## methylated a-SiO$_{2}$ representing SiOCH, with surface densities of 2.8 nm⁻² for Si-CH$_{3}$ and 1.4 nm⁻² for OH, bis(cyclopentadienyl)ruthenium adsorbed on a full inhibitor layer of bis(dimethylamino)dimethylsilane (bound by SiMe2(NMe2)2 + H* → SiC4H12N* + C2H7N; 0.7 per nm²), 1.45 nm² cell
transition-state theory on rev-vdW-DF2//r²SCAN+rVV10 results
remark: not checked against measurements; one patch of a glass that a learned potential made; the slab may have a lower form; with estimated vibrations
Arrhenius E$_{a}$ for molecular desorption at 250 °C: 0.46 eV
decadic logarithm of the molecular desorption rate constant in s⁻¹ at 150 °C: 10.8
decadic logarithm of the molecular desorption rate constant in s⁻¹ at 250 °C: 11.9
decadic logarithm of the molecular desorption rate constant in s⁻¹ at 350 °C: 12.6

## amorphous Si$_{3}$N$_{4}$ surface with 4.3 NH$_{2}$ nm⁻² and 4.3 NH nm⁻², N,N-dimethylaniline adsorbed, 1.16 nm² cell
transition-state theory on rev-vdW-DF2//r²SCAN+rVV10 results
remark: not checked against measurements; one patch of a glass that a learned potential made; the reference surface relaxed to a lower form; the slab has a lower form
Arrhenius E$_{a}$ for molecular desorption at 250 °C: 0.60 eV
decadic logarithm of the molecular desorption rate constant in s⁻¹ at 150 °C: 10.3
decadic logarithm of the molecular desorption rate constant in s⁻¹ at 250 °C: 11.7
decadic logarithm of the molecular desorption rate constant in s⁻¹ at 350 °C: 12.6

## O-precovered Mo(110) (θ = 0.5 ML, threefold hollows, 2×1 structure), tetrakis(dimethylamido)hafnium adsorbed, 1.12 nm² cell
transition-state theory on rev-vdW-DF2//r²SCAN+rVV10 results
remark: not checked against measurements; the adsorbed molecule has a nearly broken bond
Arrhenius E$_{a}$ for molecular desorption at 250 °C: 2.62 eV
decadic logarithm of the molecular desorption rate constant in s⁻¹ at 150 °C: -7.3
decadic logarithm of the molecular desorption rate constant in s⁻¹ at 250 °C: -1.4
decadic logarithm of the molecular desorption rate constant in s⁻¹ at 350 °C: 2.7
decadic logarithm of the molecular desorption rate constant in s⁻¹ at 450 °C: 5.6

## Ru(0001) (clean surface), pentakis(dimethylamido)tantalum adsorbed on a full inhibitor layer of aniline (bound by aniline → C6H6N* + ½ H2; 1.9 per nm²), less one molecule per cell,, 1.57 nm² cell
transition-state theory on optB88-vdW//r²SCAN+rVV10 results
remark: not checked against measurements; with estimated vibrations
Arrhenius E$_{a}$ for molecular desorption at 250 °C: 1.26 eV
decadic logarithm of the molecular desorption rate constant in s⁻¹ at 150 °C: 4.6
decadic logarithm of the molecular desorption rate constant in s⁻¹ at 250 °C: 7.5
decadic logarithm of the molecular desorption rate constant in s⁻¹ at 350 °C: 9.4

## non-crystalline HfO$_{2}$ with 6.7 surface OH groups per square nanometer, bis(cyclopentadienyl)dimethylhafnium adsorbed on a full inhibitor layer of (dimethylamino)trimethylsilane (bound by SiMe3(NMe2) + H* → SiC3H9* + C2H7N; 2.5 per nm²), 1.19 nm² cell
transition-state theory on ωB97M-V//r²SCAN+rVV10 results
remark: not checked against measurements; one patch of a glass that a learned potential made; with estimated vibrations
Arrhenius E$_{a}$ for molecular desorption at 250 °C: 0.78 eV
decadic logarithm of the molecular desorption rate constant in s⁻¹ at 150 °C: 8.5
decadic logarithm of the molecular desorption rate constant in s⁻¹ at 250 °C: 10.3
decadic logarithm of the molecular desorption rate constant in s⁻¹ at 350 °C: 11.5

## W(110) (clean surface), (cyclopentadienyl)tris(dimethylamido)hafnium adsorbed on a full inhibitor layer of benzotriazole (bound by benzotriazole → C6H5N3*; 2.0 per nm²), 1.48 nm² cell
transition-state theory on optB88-vdW//r²SCAN+rVV10 results
remark: not checked against measurements; the adsorbed precursor has a lower state, perhaps behind a barrier; with estimated vibrations
Arrhenius E$_{a}$ for molecular desorption at 250 °C: 1.22 eV
decadic logarithm of the molecular desorption rate constant in s⁻¹ at 150 °C: 4.5
decadic logarithm of the molecular desorption rate constant in s⁻¹ at 250 °C: 7.3
decadic logarithm of the molecular desorption rate constant in s⁻¹ at 350 °C: 9.2

## TiN (100), bare, 1,2-ethanedithiol adsorbed, 1.16 nm² cell
transition-state theory on r²SCAN+rVV10 results
remark: not checked against measurements; its electronic state is in doubt
Arrhenius E$_{a}$ for molecular desorption at 250 °C: 1.12 eV
log10 A (s⁻¹), molecular desorption, 250 °C: 17.3
decadic logarithm of the molecular desorption rate constant in s⁻¹ at 150 °C: 4.0
decadic logarithm of the molecular desorption rate constant in s⁻¹ at 250 °C: 6.5
decadic logarithm of the molecular desorption rate constant in s⁻¹ at 350 °C: 8.2
decadic logarithm of the molecular desorption rate constant in s⁻¹ at 450 °C: 9.5

## non-crystalline Al$_{2}$O$_{3}$ with 7.2 surface OH groups per square nanometer, W(CO)6 adsorbed, 1.11 nm² cell
transition-state theory on HSE06-D3(BJ)//r²SCAN+rVV10 results
remark: not checked against measurements; includes a surface proton's move; one patch of a glass that a learned potential made; the slab has a lower form
Arrhenius E$_{a}$ for molecular desorption at 250 °C: 0.79 eV
decadic logarithm of the molecular desorption rate constant in s⁻¹ at 150 °C: 7.8
decadic logarithm of the molecular desorption rate constant in s⁻¹ at 250 °C: 9.7
decadic logarithm of the molecular desorption rate constant in s⁻¹ at 350 °C: 10.9
decadic logarithm of the molecular desorption rate constant in s⁻¹ at 450 °C: 11.7

## Cu(111) (clean surface), dichlorobis(cyclopentadienyl)hafnium adsorbed on a full inhibitor layer of acetylacetone (enol) (bound by Hacac → C5H7O2* + ½ H2; 2.7 per nm²), 1.48 nm² cell
transition-state theory on rev-vdW-DF2//r²SCAN+rVV10 results
remark: not checked against measurements; the inhibitors move aside, over an unknown barrier; with estimated vibrations
Arrhenius E$_{a}$ for molecular desorption at 250 °C: 0.55 eV
decadic logarithm of the molecular desorption rate constant in s⁻¹ at 150 °C: 11.0
decadic logarithm of the molecular desorption rate constant in s⁻¹ at 250 °C: 12.3

## non-crystalline Ta$_{2}$O$_{5}$ with 4.7 surface OH groups per square nanometer, tricarbonyl(2,3-dimethylbutadiene)ruthenium adsorbed, 1.27 nm² cell
transition-state theory on r²SCAN+rVV10 results
remark: not checked against measurements; one patch of a glass that a learned potential made; the slab has a lower form
Arrhenius E$_{a}$ for molecular desorption at 250 °C: 1.06 eV
log10 A (s⁻¹), molecular desorption, 250 °C: 18.3
decadic logarithm of the molecular desorption rate constant in s⁻¹ at 150 °C: 5.6
decadic logarithm of the molecular desorption rate constant in s⁻¹ at 250 °C: 8.1
decadic logarithm of the molecular desorption rate constant in s⁻¹ at 350 °C: 9.7
decadic logarithm of the molecular desorption rate constant in s⁻¹ at 450 °C: 10.8

## hydroxylated monoclinic ZrO$_{2}$($\bar{1}$11) facet bearing 4.5 bridging OH groups per square nanometer, Mo(C6H6)2 adsorbed, 1.33 nm² cell
transition-state theory on optB88-vdW//r²SCAN+rVV10 results
remark: not checked against measurements; a structure isn't fully relaxed
Arrhenius E$_{a}$ for molecular desorption at 250 °C: 0.83 eV
decadic logarithm of the molecular desorption rate constant in s⁻¹ at 150 °C: 6.5
decadic logarithm of the molecular desorption rate constant in s⁻¹ at 250 °C: 8.4
decadic logarithm of the molecular desorption rate constant in s⁻¹ at 350 °C: 9.7
decadic logarithm of the molecular desorption rate constant in s⁻¹ at 450 °C: 10.6

## Co(0001) (clean surface), tetrakis(dimethylamido)hafnium adsorbed on a full inhibitor layer of aniline (bound by aniline → C6H6N* + ½ H2; 2.0 per nm²), less one molecule per cell,, 1.47 nm² cell
transition-state theory on r²SCAN+rVV10 results
remark: not checked against measurements; it binds more strongly between the inhibitors; rates may be too high at low temperature; with estimated vibrations
Arrhenius E$_{a}$ for molecular desorption at 250 °C: 1.14 eV
log10 A (s⁻¹), molecular desorption, 250 °C: 19.1
decadic logarithm of the molecular desorption rate constant in s⁻¹ at 150 °C: 5.5
decadic logarithm of the molecular desorption rate constant in s⁻¹ at 250 °C: 8.1
decadic logarithm of the molecular desorption rate constant in s⁻¹ at 350 °C: 9.9